Simulation summary

* BaSrW2O6 (space group P4/mmm): PET-OMat-S (machine-learned potential) elastic constant C44 49.09 GPa
* ScLuO3 (space group R-3c): SevenNet-0+D3(BJ) (machine-learned potential) (remark: without LO-TO splitting) highest zone-center phonon 628 cm-1
* Ba2InNbO6 (space group Fm-3m): BLYP volume 15.2 Å³/atom
* copper antimony diselenide (space group No. 160): DFT-PBE density of states within about 0.2 eV of the Fermi level 0.453 states/eV per atom, mean Fermi velocity 3.707 10⁵ m/s
* ordered KBr0.5I0.5 (space group No. 123): DFT-PBE shear modulus (Hill average) 5.13 GPa, Young's modulus (Hill average) 13.69 GPa, elastic constant C11 35.23 GPa, elastic constant C12 2.84 GPa, elastic constant C13 3.32 GPa
* Nb2MoN3 (space group P-6m2), +3% uniaxial strain along [1-100]: LAK density of states within about 0.4 eV of the Fermi level 0.359 states/eV per atom
* germanium diselenide (space group No. 164): vdW-DF-C09 (remark: without LO-TO splitting) highest zone-center phonon 276 cm-1
* ordered HgS0.2Se0.8 (space group No. 160), uniaxially strained by -2% along [0001]: DFT-PBE energy relative to the unstrained cell 2.025 meV/atom, uniaxial stress, positive in tension -1.073 GPa
* wurtzite magnesium telluride, (0001) biaxial strain, ε = -0.5%: DFT-PBEsol electron effective mass 0.17 m_e
* Ni4SiGeO8 (space group F-43m), -4.5% biaxial strain in the (001) plane: DFT-PBE volume 9.5 Å³/atom
* ZnMn2CdSe4 (space group No. 6), (100) biaxial strain, ε = -1.5%: MACE-MPA-0 (machine-learned potential) energy relative to the unstrained cell 2.844 meV/atom, mean in-plane stress, positive in tension -1.149 GPa
* WS3 (space group P4/nmm): PET-OMAD-S (machine-learned potential) (remark: doubtful: it relaxed to a cell whose proportions differ from the given one's by over 8%) volume 28.4 Å³/atom